Computed values

Ti$_2$AlC (P6$_3$/mmc, No. 194), Ru$_\text{i}$ defect | r2SCAN | local magnetic moment on Ru: 0.0 μ_B | relaxation volume ΔV$_{rel}$: 8.8 Å^3 | shortest Ru-Al interatomic distance: 2.33 Å | shortest Ru-Ti interatomic distance: 2.60 Å
Ta$_2$AlC (P6$_3$/mmc, No. 194), Ru diffusion via vacancies, on Al's site, paired with a vacancy of Al | r2SCAN | μ(Ru) in the lowest-energy state: 0.0 μ_B | ΔV$_{rel}$ (ground state): 1.9 Å^3 | d$_{min}$(Ru-Al) in the lowest-energy configuration: 2.55 Å | d$_{min}$(Ru-Ta) in the lowest-energy configuration: 2.70 Å
molybdenum (Im$\bar{3}$m, No. 229), ruthenium impurity atom on the (110) facet, unreconstructed, with the step along [1-11], on the vicinal (5 4 -1) surface with terraces 11.5 Å wide, one Ru per 8.1 Å of step, with Ru in place of a top-layer Mo atom in the terrace's middle | r2SCAN+rVV10 on rescaled PBEsol geometries | local magnetic moment on Ru: 0.0 μ_B
pentatitanium trisilicide (P6$_3$/mcm, No. 193), interstitial Ru diffusion | r2SCAN | m_Ru at the TS: 0.0 μ_B | defect relaxation volume in the saddle-point configuration: 15.4 Å^3 | shortest Ru-Ti interatomic distance at the saddle point: 2.35 Å | shortest Ru-Si interatomic distance at the saddle point: 2.97 Å